Al2GeTe (I-42d, #122); HSE; calculated minimum vertical gap between the valence and conduction bands: 1.63 eV; calculated band gap with SOC: 1.46 eV
Ag24OS7F8 (R3, #146); HSE; calculated minimum vertical gap between the valence and conduction bands: 1.21 eV
BiSbTe2S (R3m, #160); HSE; calculated minimum vertical gap between the valence and conduction bands: 0.68 eV; calculated band gap with SOC: 0.06 eV
AsSe2 (C2, #5); HSE; calculated minimum vertical gap between the valence and conduction bands: 1.89 eV